{"compound": "Li2TaNbO6", "space_group": "R3", "method": "SCAN", "remark": "doubtful: it includes the strain energy of another functional's geometry", "ΔE_mix vs. R3c LiTaO3 and R3c LiNbO3 [meV per atom]": 1.508}